Computed values

Crystal; Space group; Functional; Remark; Magnetic moment [μB/atom]
MnCrTe2; P-3m1; GGA-PBE; -; 0.22
MnK2Cl6; Fm-3m, No. 225; GGA-PBE; -; 0.00
MgAgSb; P4/mmm; r²SCAN; -; 0.00
Pt6YbRb2; R-3m, No. 166; r²SCAN; -; 0.19
Gd2CaCBr3; I4_122, No. 98; r2SCAN+rVV10; -; 0.00
TiInCl3; Pnma, No. 62; r2SCAN+rVV10; -; 0.00
MoBr2F; Cmcm, No. 63; r2SCAN+U+rVV10; -; 0.00
Tl11Cd2Rb5; Amm2, No. 38; r²SCAN; -; 0.00
AlEuCa2O5; P4mm, No. 99; r²SCAN; -; 0.67
Al8Mn4Eu; I4/mmm, No. 139; r²SCAN; the magnetic order is undecided; 0.35
CoK2H7; P3m1, No. 156; r²SCAN; -; 0.00
USr3O6; P2_1/c, No. 14; GGA-PBE; -; 0.00
LiHCO3·H2O; P1; r2SCAN+rVV10; -; 0.00
Sr2MnPtO6; Fm-3m; r²SCAN; -; 0.36
LiAlO2; P63mc; r2SCAN0; -; 0.00
LaBiNi2O6; Pmc21; r2SCAN+U; -; 0.20
Ba2BiTaO6; I4/m; r²SCAN; -; 0.00
Fe3Ca2O7; C2/m, No. 12; r2SCAN+U; -; 0.00
Cr2OF5; C2; r2SCAN+U+rVV10; the magnetic order is undecided; 0.62
AlFeIr2; Fm-3m, No. 225; r²SCAN; -; 1.14
RhNiKF6; F-43m, No. 216; r2SCAN+U; -; 0.00
Sc6Y2O3; I4/mmm, No. 139; r²SCAN; -; 0.00
Ga2Fe2Lu2C; C2/m, No. 12; r²SCAN; -; 0.00
AuAg2TlS2; C2/m, No. 12; r2SCAN+rVV10; -; 0.00
USb; R-3m, No. 166; r2SCAN+rVV10; -; 1.45
NH4SnI3; R3m, No. 160; r²SCAN; -; 0.00
Pr2Lu4O9; Cm; r²SCAN; 4f moments left out; 0.00
RuInBa2O6; Fm-3m, No. 225; r²SCAN; -; 0.00
Ga3Mn5Ca2; I4/mmm, No. 139; r²SCAN; the magnetic order is undecided; 1.17
CdTl2SiSe4; I-42m, No. 121; r2SCAN+rVV10; -; 0.00
ScLiGe; P-62m, No. 189; GGA-PBE; -; 0.00
RaTlO2Br; P4mm, No. 99; r2SCAN+rVV10; -; 0.00